crystal	system	theory	remark	out-of-plane polarization in the film's middle as a share of the bulk's [%]
short-circuited Ru(0001)/Pca2_1-ZrO2(111)/Ru(0001) heterostructure	6 cation planes thick, hcp Ru strained to fit the film, abrupt single-domain model, polarization counted from cubic fluorite, with 1/2 H added for each outermost cation at its top interface, polarized toward the top interface	r2SCAN+rVV10	not checked against measurements	109
short-circuited W(110)/Pca2_1-HfO2(001)/W(110) heterostructure	8 cation planes thick, bcc W strained to fit the film, abrupt single-domain model, polarization counted from cubic fluorite, with 1 O removed for each outermost cation at its top interface, polarized away from the top interface	r2SCAN+rVV10	not checked against measurements	109